DFT results

r²SCAN with spin–orbit coupling run on Hg3BeTe4 (P-43m, #215) (remark: The undoped crystal's own electrons and holes change the coefficient by 10 μV/K or more up to 10¹⁹ per cm³ at 600 K and up to 10¹⁹ at 900 K, and the second set's often at heavier doping and lower temperature too. Those values, of which some even have their sign reversed, hang on the gap, and on giving electrons and holes the same relaxation time. r2SCAN usually makes a gap too narrow. HSE06 gives these bands a gap of 0.63 eV) finished: undoped Seebeck coefficient α at room temperature (scattering rate ∝ DOS) = -415 μV K⁻¹, undoped Seebeck coefficient α at 600 K (scattering rate ∝ DOS) = -190 μV K⁻¹, undoped Seebeck coefficient α at 900 K (scattering rate ∝ DOS) = -126 μV K⁻¹
PBEsol with spin–orbit coupling run on Ca3AuIn3Ge2 (P-62m) finished: ρ (I ∥ a) at room temperature = 24 μΩ·cm, c-axis resistivity at room temperature = 23 μΩ·cm